DFT results

When a hydrogen–hydrogen defect pair (H_i–H_i) in alpha-aluminium oxide (R-3c) (charge -1, spin 1/2, about C1 symmetry, nucleus: O with 4 Al at 1.86 to 1.99 Å and 1 H at 2.02 Å, 2.02 Å from the atom with the most spin) is calculated with PBEsol on HSE06 geometries (remark: this charge is never the stable one), the isotropic hyperfine interaction with the oxygen-17 nucleus is -37.3 MHz, the ¹⁷O anisotropic hfi parameter (A∥ − a)/2 is -9.56 MHz, the ¹⁷O quadrupole coupling constant is 2.05 MHz and the net unpaired spin inside the atomic Voronoi polyhedron is 0.055 electrons.
When tantalum at an interstitial site (Ta_i) in monoclinic hafnium dioxide (charge -2, spin 1/2, about C1 symmetry, nucleus: O with 4 Hf at 2.16 to 2.25 Å, 3.06 Å from the atom with the most spin) is calculated with PBEsol on HSE06 geometries (remark: this charge is never the stable one), the isotropic hyperfine interaction with the oxygen-17 nucleus is -46.4 MHz, the ¹⁷O anisotropic hfi parameter (A∥ − a)/2 is -8.32 MHz, the ¹⁷O quadrupole coupling constant is -0.57 MHz and the net unpaired spin inside the atomic Voronoi polyhedron is 0.089 electrons.
We ran hybrid DFT (HSE06) on interstitial silicon (Si_i) in α-quartz silicon(IV) oxide (charge +3, spin 1/2, about C1 symmetry, nucleus: O with 2 Si at 1.60 to 1.62 Å, 3.28 Å from the atom with the most spin) (remark: this charge is never the stable one) and found that its isotropic hyperfine interaction with the oxygen-17 nucleus is -6.64 MHz, its ¹⁷O anisotropic hfi parameter (A∥ − a)/2 is -2.08 MHz, its ¹⁷O quadrupole coupling constant is -5.22 MHz, its η is 0.11, its net unpaired spin inside the atomic Voronoi polyhedron is 0.018 electrons and its s-orbital spin population in the atom's PAW sphere is 0.001 electrons.
When a nitrogen–vacancy defect pair (N_O–V_Zn) in zincite (zinc monoxide) (charge 0, spin 1/2, about C1 symmetry, nucleus: O with 1 N at 1.37 Å and 2 Zn at 2.06 to 2.07 Å, part of the defect, 1.37 Å from the atom with the most spin) is calculated with PBEsol on HSE06 geometries (remark: this charge is never the stable one), the isotropic hyperfine interaction with the oxygen-17 nucleus is -20.6 MHz, the ¹⁷O anisotropic hfi parameter (A∥ − a)/2 is -41.3 MHz, the ¹⁷O quadrupole coupling constant is -10.4 MHz and the net unpaired spin inside the atomic Voronoi polyhedron is 0.243 electrons.
When a vacancy–vacancy defect pair (V_O–V_Si) in hafnon (hafnium(IV) silicate) (charge -1, spin 1/2, about C1 symmetry, nucleus: O with 1 Si at 1.62 Å and 2 Hf at 2.25 to 2.27 Å, 2.22 Å from the atom with the most spin) is calculated with hybrid DFT (HSE06) (remark: this charge is never the stable one), the isotropic hyperfine interaction with the oxygen-17 nucleus is -78.7 MHz, the ¹⁷O anisotropic hfi parameter (A∥ − a)/2 is -13.8 MHz, the ¹⁷O quadrupole coupling constant is -3.95 MHz, the η is 0.88, the net unpaired spin inside the atomic Voronoi polyhedron is 0.083 electrons and the s-orbital spin population in the atom's PAW sphere is 0.010 electrons.
We ran PBEsol on HSE06 geometries on a missing oxygen atom (V_O) in ordered Hf0.5Zr0.5O2 (Pc) (polar orthorhombic phase, Hf and Zr in alternate (001) planes, charge +1, spin 1/2, on the O site with 1 Hf and 2 Zr at a mean 2.11 Å, about C1 symmetry, nucleus: O with 2 Hf at 2.05 to 2.14 Å and 1 Zr at 2.13 Å, 3.21 Å from the atom with the most spin) and found that its isotropic hyperfine interaction with the oxygen-17 nucleus is -8.26 MHz, its ¹⁷O anisotropic hfi parameter (A∥ − a)/2 is -3.72 MHz, its ¹⁷O quadrupole coupling constant is 1.06 MHz and its net unpaired spin inside the atomic Voronoi polyhedron is 0.047 electrons.
When iron replacing titanium (Fe_Ti) in anatase (titanium(IV) oxide) (charge +2, spin 2, about Cs symmetry, nucleus: O with 3 Ti at 1.91 to 2.00 Å, 4.28 Å from the atom with the most spin, mean of 2 alike) is calculated with PBEsol on HSE06 geometries (remark: a lower, rearranged state exists), the isotropic hyperfine interaction with the oxygen-17 nucleus is -1.27 MHz, the ¹⁷O anisotropic hfi parameter (A∥ − a)/2 is -1.86 MHz, the ¹⁷O quadrupole coupling constant is -0.90 MHz and the net unpaired spin inside the atomic Voronoi polyhedron is 0.045 electrons.
We ran hybrid DFT (HSE06) on interstitial O in monoclinic ZrO2 (P21/c) (charge -1, spin 1/2, about C1 symmetry, nucleus: O with 3 Zr at 2.06 to 2.12 Å, 4.46 Å from the atom with the most spin) (remark: this charge is never the stable one) and found that its isotropic hyperfine interaction with the oxygen-17 nucleus is -5.07 MHz, its ¹⁷O anisotropic hfi parameter (A∥ − a)/2 is -2.98 MHz, its ¹⁷O quadrupole coupling constant is -0.80 MHz, its η is 0.63, its net unpaired spin inside the atomic Voronoi polyhedron is 0.017 electrons and its s-orbital spin population in the atom's PAW sphere is 0.001 electrons.